{"formula": "restructured form of amorphous InGaZnO4 with OH, subsequently with OH swapped for Br at 1.7/nm²", "case": "recoil ejection of Br from the surface, 1.16 nm² slab at 0 K, Br launched at 5.108 eV along the outward normal from 0.85 Å below the top atom, 1 bond to substrate Ga, single run", "xc": "r²SCAN molecular dynamics", "remark": "a learned potential made the glass", "restoring force on Br at 14.8 fs [eV/Å]": 1.90, "restoring force on Br at 31.3 fs [eV/Å]": 2.02, "restoring force on Br at 49.3 fs [eV/Å]": 1.75, "restoring force on Br at 71.8 fs [eV/Å]": 1.40, "restoring force on Br at 98.8 fs [eV/Å]": 1.01, "restoring force on Br at 131.8 fs [eV/Å]": 0.45}